Computed values

Ti3In in Pm-3n, No. 223, Mg substituting for In, sublattice concentration 1/8
functional: HSE06
substitution energy E_sub: 1.71 eV

Y2Sc4InN7 in R-3m, No. 166, Hf substituting for Sc (site 2 of 2), sublattice concentration 1/12
functional: LDA
calculated largest energy gap near the Fermi level: 0.246 eV
calculated gap between the highest occupied and lowest unoccupied levels: 0.000 eV

MgSnZn2O4 in Cm, No. 8, (0 1 0) facet, 6.7 Å thick layer
functional: SG4
CBM depth below vacuum: 2.32 eV

Ni4ZnO8 in R-3m, No. 166, Cu substituting for Ni (site 1 of 2), sublattice concentration 1/8
functional: PBEsol+DMFT
remark: not the ground state
largest paramagnetic-state d-shell local moment at long times: 1.819 μB
maximum short-time (τ = 0) d-shell moment: 1.870 μB

Fe5Co3B4 in Cm, No. 8
functional: r2SCAN
length of lattice vector a: 7.133 Å
b-axis length: 4.187 Å
lattice parameter c: 7.172 Å

anti-NiAs-type NbN, Cd substituting for Nb, sublattice concentration 1/18
functional: rev-vdW-DF2
remark: doubtful: it includes the strain energy of another functional's geometry
substitution energy E_sub: 4.92 eV

LiNbO2 in P63/mmc, No. 194, Pt substituting for Nb, sublattice concentration 1/8
functional: r2SCAN
net spin magnetic moment per cell: 1 μB
largest on-site spin moment: 0.108 μB

Zr4S7Se in Cm, sheet, 3 layers
functional: r2SCAN
ionization potential: 6.58 eV

ordered Ge0.1875Si0.8125 in Pmm2, No. 25, neutral Si vacancy defect (site 9 of 9), supercell of 32 atoms, under germanium-rich conditions
functional: mBEEF
remark: doubtful: it includes the strain energy of another functional's geometry
E_f: 3.83 eV

Ga6AlP3As4 in Cm, No. 8, Pb substituting for Ga (site 3 of 6), sublattice concentration 1/18
functional: LDA
remark: doubtful: it includes the strain energy of another functional's geometry
substitution energy E_sub: 1.91 eV

AgIn8 in I4/mmm, No. 139, (1 1 0) facet, 13.9 Å thick layer
functional: r2SCAN
calculated band gap: 0.00 eV

Pd9ZnBi2 in P4/mmm, No. 123, neutral Zn on the Bi site, 24-atom host supercell
functional: HSE06
electronic DOS in a window of about ±0.4 eV centered on the Fermi energy: 0.499 states/eV per atom